DFT-HSE06 predicts that Al2Te2O5(TeO3)2 [P1] (remark: without LO-TO splitting) has a highest-frequency Γ mode without LO–TO splitting of 927 cm^-1. DFT-HSE06 gives CaMgO2 [P-4m2] (remark: without LO-TO splitting) a highest-frequency Γ mode without LO–TO splitting of 494 cm^-1.